DFT results

DFT (r2SCAN) run on gallium zinc oxide (amorphous, 2 Ga per 1 Zn), O atom (neighbours Ga at 1.88 Å (which has 4 O), Ga at 1.89 Å (3 O), Ga at 1.92 Å (4 O); 3.13 Å from the defect) at an O vacancy (charge +1; the missing O was bonded to 3 Ga; nearest metals Ga at 1.8 Å, Ga at 1.8 Å, Ga at 2.6 Å, Ga at 3.5 Å and Ga at 3.5 Å) (remark: a learned potential made the glass; this form is never the stable one in HSE06) finished: net s spin on the atom (in its PAW sphere) = 0.006 electrons, net p spin on the atom (in its PAW sphere) = 0.058 electrons
ωB97M-V/SMD//B3LYP-D4 run on the aqueous cleavage of the Ge-Si bond of GeH(SiH3)F-SiH3 (a cluster model of SiGe) by F⁻, 3 further explicit waters, etchant at 1 mol/L, associative path (remark: this method missed its lab check) finished: Gibbs energy of the reactant complex relative to the separated reactants (25 °C) = 23.6 kJ/mol, Gibbs energy of the first transition state relative to the separated reactants (Ge-F forms, 25 °C) = 28.6 kJ/mol, Gibbs energy of the first intermediate relative to the separated reactants (adduct, 25 °C) = 10.9 kJ/mol, Gibbs energy of the second intermediate relative to the separated reactants (with the bond broken and a new group on the center, 25 °C) = 137.6 kJ/mol, Gibbs energy of the third transition state relative to the separated reactants (H transfer, 25 °C) = 143.3 kJ/mol, Gibbs energy of the product complex relative to the separated reactants (25 °C) = -4.1 kJ/mol
DFT-PBEsol run on La-Pd compound LaPd (Cmcm) (remark: not checked against measurements) finished: Fermi surface area summed over both spins = 25.3 Å⁻², mean Fermi velocity = 5.68 ×10⁵ m/s, density of states at the Fermi level = 0.701 states/(eV atom)
detailed balance with unit sticking on r2SCAN+rVV10//rev-vdW-DF2 run on SiF3CH3 adsorbed on Si-terminated Mo3Si(110) (remark: the same calculation in rev-vdW-DF2 missed its lab check on binding energies) finished: log10 of the desorption rate constant in s⁻¹ (200 °C) = 12.0, log10 of the desorption rate constant in s⁻¹ (300 °C) = 12.5, log10 of the desorption rate constant in s⁻¹ (400 °C) = 12.8
DFT (r2SCAN) run on amorphous In-Ga-Zn oxide (In:Ga:Zn = 5:1:3), O atom (bonded to 2 In, 1 Ga and 1 Zn; 3.86 Å from the defect) at an O vacancy (charge +2; the missing O was bonded to 4 In; nearest metals In at 2.2 Å, In at 2.4 Å, In at 2.4 Å, In at 2.4 Å and Zn at 3.6 Å) (remark: such values missed their lab check; a learned potential made the glass) finished: quadrupole coupling C_Q of ¹⁷O = -2.59 MHz, field-gradient asymmetry η = 0.65
PBEsol ΔSCF on r2SCAN+rVV10 geometries run on bare Ru(0001), O atom (bonded to 3 Ru of the surface) of the adsorbed product of the step OMe* → O* + CH3* (earlier: OMe is adsorbed alone), coverage 0.99 per nm² (remark: not checked against measurements; the product may have lower forms) finished: core-level O 1s binding-energy shift (relative to O bonded to H and C in gaseous MeOH, after adding the adsorbate-free surface's work function) = -3.34 eV
r2SCAN+rVV10 run on 4H-SiC(000-1), with one H on each top C atom, surface Si atom (bonded to 4 C; 0.6 Å below the surface's top heavy atom; one of 12 alike) finished: shortest bond length Si-C = 1.87 Å, longest bond length Si-C = 1.89 Å
RPBE run on Co (Fm-3m), vanadium at a substitutional site (remark: this method missed its lab check) finished: relaxation volume = 1.2 Å³, slope of the formation energy with tensile biaxial strain in the (111) plane = -20 meV/%, slope of the formation energy with tensile strain under uniaxial stress along [100] = -4 meV/%
ωB97X-D3(BJ) run on gaseous Hf(OSi(CH3)(OSiH3)2)(CH3)Cp2 finished: dipole moment = 2.76 D
ωB97X-D3(BJ) run on gaseous Ga(SiH3)2⁺, singlet, cation of: bis(silyl)gallium finished: zero-point energy = 1.355 eV
RPBE//rev-vdW-DF2 run on the reaction CH2NCH* → CH2NC* + H* on Mo/N-terminated β-Mo2N(001) (remark: not checked against measurements; the program warned about an electronic state) finished: reaction energy (each species adsorbed separately) = 0.22 eV
r2SCAN+rVV10 on rev-vdW-DF2 geometries run on bare anatase TiO2(101), ordered monolayer of the sulfonic acid C12H26O3S (R-SO3H → RSO3* + H*, R = dodecyl, H* on a surface anion), 2.58 molecules per nm², 1 per cell (remark: not checked against measurements) finished: reaction energy per molecule (from the uncoated surface and the gas, negative if favourable) = -3.04 eV